Simulation summary

Formula; Space group; Case; Theory; Remark; Result; experiment
BaPbZrSnO6; F-43m, #216; -; PBE; -; "ε∞ (isotropic average) 5.571; n_avg (long-wavelength limit, mean over directions) 2.360; Δn (ne − no) 0.000"; -
YSc2N3; P-3m1, #164; H_i[0], 24-atom cell; LDA; -; mean density of states in a window of roughly ±0.4 eV centred on EF 0.084 states/eV per atom; -
In3GaN3As; P3m1, #156; V_N[0] (next to 4 In), 32-atom cell, from the pure elements; r2SCAN; -; formation enthalpy 0.9 eV; -
1T-SnSe2; P-3m1; sheet, 5 layers; r2SCAN+rVV10; -; EA 5.4 eV; SnSe2 (P-3m1): electron affinity 5.18 eV (n-type)
In5P2As2Sb(100) surface; I-4m2, #119; 4.3 Å film; PBE; doubtful: it includes the strain energy of another functional's geometry; surface energy per unit area 0.4 J/m²; -
ε-FeSi(001) surface; -; 4.5 Å film; SCAN; doubtful: it includes the strain energy of another functional's geometry; surface energy per unit area 2.4 J/m²; -
BiSbS3; P2_1/m, #11; freestanding sheet, 2 layers; LDA; doubtful; directional harmonic mean hole mass ⟨1/mh*⟩⁻¹ 1.346 m_0; -
InBi; P4/nmm, #129; Sn_Bi, under +0.5% of biaxial strain in the (001) plane, 25% Sn; LDA; -; mean density of states in a window of roughly ±0.4 eV centred on EF 0.489 states/eV per atom; -
Cd12S9TeSe2; P31m, #157; -; Stillinger-Weber (force field); -; "VRH shear modulus G 36.90 GPa; E_VRH 91.33 GPa; highest zone-center phonon frequency of the computed cell 372.7 cm⁻¹; ΔH_mix relative to Cd4S3Se (P3m1) and Cd4S3Te (P3m1) 0.301 meV/atom; Poisson's ratio νH in the Hill approximation 0.238; speed of sound (longitudinal, polycrystalline) 4.577 km/s"; -
InGa2P2As; Cm, #8; -; SevenNet-l3i5 (machine-learned potential); -; bulk modulus B 61 GPa; -
TaNbO5; Pmc2_1, #26; -; MACE-MPA-0 (machine-learned potential); doubtful: it relaxed to a cell whose proportions differ from the given one's by over 8%; "VRH shear modulus G 19.75 GPa; E_VRH 50.16 GPa; ΔH_mix relative to Ta2O5 (Pbam) and Nb2O5 (Pbam) 0.259 meV/atom"; -
TiTaAl4(010) surface; Amm2, #38; 3.9 Å film; r2SCAN; -; mean density of states in a window of roughly ±0.2 eV centred on EF 0.517 states/eV per atom; -
wurtzite BeO; P63mc; -; revTPSS; doubtful: it includes the strain energy of another functional's geometry; formation energy per atom -2.8 eV atom⁻¹; formation enthalpy -142 kcal/mol
beta-GaS; P6_3/mmc, #194; Ge_Ga, under -2.25% of biaxial strain in the (0001) plane, 1 in 16; PBE+D3(BJ); -; substitutional energy 1.8 eV; -
In3GaSe3S; P3m1; neutral Ga interstitial, 32-atom cell, from the pure elements; r2SCAN; doubtful: it includes the strain energy of another functional's geometry; formation enthalpy 1.6 eV; -
SiP; C2/m, #12; freestanding sheet, 3 layers; LDA; -; E_vac − E_VBM 5.4 eV; -